crystal & system & theory & remark & Bader partial charge on that oxygen [e] \\
\hline
O at an interstitial site in amorphous Ga-Zn oxide (Ga:Zn = 1:2 at. ratio) & charge -1, with O bonded to Zn at 1.93 Å, Zn at 1.98 Å, Zn at 1.99 Å, Zn at 2.13 Å & r²SCAN & a learned potential made the glass & -1.08 \\